| Crystal | Space group | System | Method | Remark | Result |
|---|---|---|---|---|---|
| monoclinic ZnGaInO₄ | #10 | O-site N neighboring O-site N, Ga and Zn ordered in rows, charge -1, spin 1/2, on the O site with 2 Ga and 2 Zn at a mean 2.03 Å and the O site with 2 Ga and 2 Zn at a mean 2.03 Å, about C1 symmetry, nucleus: Ga with 2 N at 1.87 to 1.94 Å and 2 O at 1.90 to 1.98 Å, 1.94 Å from the atom with the most spin | DFT-HSE06 | the isotropic part lacks core polarization | smallest-magnitude principal value of the ⁶⁹Ga hyperfine tensor -94.6 MHz; middle principal value of A(⁶⁹Ga) by magnitude -97.7 MHz; ⁶⁹Ga A-tensor eigenvalue of largest magnitude -101 MHz |
| Al(N(CH3)2)3 adsorbed on Al-terminated RuAl(100) precovered with 1.9 Me-amd per nm² | - | 1.61 nm² cell, Me-amd: N,N'-dimethylacetamidinate | rev-vdW-DF2 | - | sum of net atomic Bader charges over the adsorbate -0.53 e; ΔWF on adsorption 0.08 eV; maximum harmonic vibrational wavenumber of the adsorbate 3074 cm^-1 |
| hydroxylated h-La₂O₃(0001) with 10.0 OH nm⁻² | - | O atom (bonded to H and C, and to La of the surface; donating an H bond to O) of intact adsorbed HCOOH, coverage = 0.83/nm2 | r2SCAN on r2SCAN+rVV10 geometries | one of several forms of this termination; the surface is metastable, as it has a lower form; at best metastable, as a reacted form is lower; a bond of the surface opens | ground-state q_Bader(O) -1.26 e |
| polar orthorhombic ZrO₂ doped with 3.12% Sr (cation-site basis) with both compensating (1.56%) and uncompensated (3.12%) vacancies on the O sites | - | fully relaxed, one Zr₃₁SrO₆₁ SQS, uniform shift-across (SA) switching path through Pbcm, O passing through the cation planes | DFT (LDA) | not checked against measurements | barrier height for polarization switching 117.0 meV per formula unit; E_reversed − E_initial (dopants fixed in place) 11.3 meV per formula unit; spontaneous polarisation along c, taken as half the switched charge 64.2 μC/cm2 |